Simulation summary

According to r2SCAN on r2SCAN+rVV10 geometries, the adsorbed product of the step O-H* + Ir(acac)3 → O-Ir(acac)2* + Hacac on hydroxylated α-Al$_2$O$_3$(0001) termination with 15.3 μ-OH/nm² (coverage 0.73 per nm²) (remark: the product may have lower forms) has a change in vacuum level on adsorption (after minus before) of 0.28 eV.
According to r2SCAN on r2SCAN+rVV10 geometries, intact adsorbed SiHCl3 on (-111)-oriented monoclinic ZrO$_2$ after surface hydroxylation (4.5 × 10¹⁴ OH/cm² in bridging sites) (coverage 0.75 per nm²) (remark: at best metastable, as a reacted form is lower; a bond of the surface opens) has a change in vacuum level on adsorption (after minus before) of 1.00 eV.
According to r2SCAN on r2SCAN+rVV10 geometries, intact adsorbed Si(OEt)4 on amorphous SiO$_2$ after drying, with 1.4 free OH/nm² and exposed, strained Si centers (coverage 0.69 per nm²) (remark: one small patch, and a learned potential made the glass; the surface is metastable, as it has a lower form; at best metastable, as a reacted form is lower) has a change in vacuum level on adsorption (after minus before) of -1.15 eV.
According to r2SCAN on r2SCAN+rVV10 geometries, the adsorbed product of the step O-H* + Zr(NMe2)4 → O-Zr(NMe2)3* + HNMe2 on hydroxyl-covered β-Ga$_2$O$_3$(010) slab with 5.8 terminal and 5.8 bridging OH per nm² of surface (coverage 0.73 per nm²) (remark: the product may have lower forms) has a change in vacuum level on adsorption (after minus before) of -0.07 eV.
At the r2SCAN on r2SCAN+rVV10 geometries level, reacted H2O2 (split into H2O (with no bond to the surface) and O (on Si)) on Si(111), with one Cl on each top Si atom (coverage 0.87 per nm²) (remark: other products may be lower) shows a change in vacuum level on adsorption (after minus before) of 0.11 eV.
At the r2SCAN on r2SCAN+rVV10 geometries level, the adsorbed product of the step O-H* + AlMe3 → O-AlMe2* + CH4 on hydroxylated hexagonal La$_2$O$_3$(0001) surface at a coverage of 10.0 OH nm⁻² (coverage 0.83 per nm²) (remark: one of several forms of this termination; the surface is metastable, as it has a lower form; the product may have lower forms) shows a change in vacuum level on adsorption (after minus before) of 0.65 eV.
According to r2SCAN on r2SCAN+rVV10 geometries, reacted Hf(NMe2)4 (turned into C8H24ClHfN4 (with Cl from the slab, on Ge)) on chlorine-passivated Ge(100)-2×1 surface with a single Cl on every dimer atom (coverage 0.78 per nm²) (remark: other products may be lower) has a change in vacuum level on adsorption (after minus before) of -0.79 eV.
At the r2SCAN on r2SCAN+rVV10 geometries level, intact adsorbed Si2H6 on monoclinic HfO$_2$(001) after fluorination, with 7.6 F atoms/nm² in bridge sites (coverage 0.95 per nm²) (remark: one of several forms of this termination; the surface is metastable, as it has a lower form) shows a change in vacuum level on adsorption (after minus before) of -0.31 eV.